Calculations on a Co-for-Hf substitution in ordered Hf$_{0.5}$Zr$_{0.5}$O$_{2}$ (space group Pc, no. 7) (polar orthorhombic phase, Hf and Zr in alternate (001) planes, charge -1, spin 2, about C1 symmetry, nucleus: O with 1 Co at 2.01 Å, 1 Hf at 2.02 Å and 1 Zr at 2.13 Å, 2.01 Å from the atom with the most spin) with hybrid DFT (HSE06) yield a smallest-magnitude principal value of the ¹⁷O hyperfine tensor of -9.02 MHz, a principal component of A(¹⁷O) with the second-largest magnitude of -12.8 MHz, a ¹⁷O HFC principal value A$_{ii}$ (greatest in magnitude) of -23.2 MHz and a core-polarisation term of the isotropic ¹⁷O HFCC of 4.12 MHz.
With DFT (r2SCAN), we obtain for an O vacancy in amorphous In-Ge oxide (In:Ge = 5:1) (remark: a learned potential made the glass; not checked against measurements; the RPA puts such levels lower in energy; some of its traps are shallow in r2SCAN, and may ionise in a larger cell; leaves out sites that trap nothing; at some sites another trap is over 1 eV lower) a standard deviation over sites of the Fermi level at which charge states +2 and 0 have equal formation energy of 0.32 eV, a standard deviation of the (+2/0) charge transition level over sites, after any downhill hop in each charge state of 0.38 eV and a σ of ε(+2/0) over sites, both charges on the same site of 0.32 eV.
With ωB97M-V//ωB97X-D3(BJ), we obtain for an intermediate minimum on the potential energy surface for the gas-phase ligand exchange TaI$_{5}$ + TiCl$_{4}$ → TaClI$_{4}$ + TiCl$_{3}$I (in the singlet state, with the new bonds and those yet to be cleaved) (remark: not checked against measurements) a ΔH_298 with respect to the isolated reactants of -29.2 kJ/mol.
With HISS, we obtain for Zn on Si's site next to interstitial Co in diamond cubic Si (space group Fd-3m) (net spin 1 μB at charge 0 and 2 μB at charge -1) (remark: the spin is unsure; such values missed their lab check) a Franck–Condon energy E$_{FC}$ in final charge state 0, from the ground-state geometry of initial charge state -1 of 0.15 eV, a S$_{HR}$ in charge state 0, from the geometry of charge state -1 of 7.4, a ħω_eff, charge state q = 0, along the 0/-1 configuration coordinate of 20 meV, a Franck–Condon energy E$_{FC}$ in final charge state -1, from the ground-state geometry of initial charge state 0 of 0.18 eV, a S$_{HR}$ in charge state -1, from the geometry of charge state 0 of 7.2 and a ħω_eff, charge state q = -1, along the 0/-1 configuration coordinate of 25 meV.
With DFT (r2SCAN), we obtain for interstitial O near the a-SiO$_{2}$/a-InGaZnO$_{4}$ interface (1.2 Å into the amorphous InGaZnO4 from interface 1, bonded to 1 In + 1 O at charge +2, bonded to 2 Ga + 1 In at charge -2) (remark: one site in one model; the glass itself may hold the carrier; the defect moves or rebonds away from this site; the same calculation in HSE06 missed its lab check) an E$_{t}$ − E$_{v}$ (+1/0), a-InGaZnO$_{4}$ of 0.37 eV.
With r2SCAN with semicore states, we obtain for an O atom (bonded to 3 In and 1 Ga at 1.87 to 2.35 Å) in amorphous In-Ga-O with In:Ga = 1:1 (pristine, quenched model 5) (remark: such values missed their lab check; a learned potential made the glass) an oxygen-17 quadrupolar coupling C_Q of -2.03 MHz.
Calculations on a K-for-Al substitution in cubic platinum dialuminide (space group Fm$\bar{3}$m, no. 225) with PBEsol on r2SCAN geometries (remark: not checked against measurements) yield a solution energy of K relative to bulk K and bulk Al of 3.73 eV.
Calculations on the band of the antisymmetric deformation of CH3 bonded to three Mo (mixed with the umbrella of CH3 bonded to three Mo; the lower in wavenumber of 2 such; one mode per cell) at the reacting site after the step InMe3 → InMe2* + Me* on adsorbate-free Mo(110) (1.1 nm² surface cell) with r2SCAN+rVV10 (remark: the product may have lower forms) yield a contrib. of named motion to band of 79 %.